Simulation summary

Task: estimate the DD-PBE0 on HSE06 geometries result for the germanium–oxygen complex (Ge_Si–O_C) in 4H-SiC (polytype: 4H, defect charge: +1, total spin: 1/2, C site: hexagonal, Si site: quasi-cubic, approx. defect point group: Cs).
Answer: summed spin population Σρ(C) 0.24 electrons, summed spin population Σρ(Ge) 0.41 electrons, summed spin population Σρ(O) 0.12 electrons and summed spin population Σρ(Si) 0.23 electrons